Simulation summary

transition-state theory on r2SCAN+rVV10 run on single Cu adatom on Ta(110) with Sn in a quarter of its top layer (remark: not checked against measurements; the added element's arrangement is assumed) finished: hopping rate per path in the easiest direction at 25 °C = 0.28 s⁻¹, hopping rate per path in the easiest direction at 100 °C = 110 s⁻¹, hopping rate per path in the easiest direction at 250 °C = 94000 s⁻¹, hopping rate per path in the easiest direction at 400 °C = 4.1e+06 s⁻¹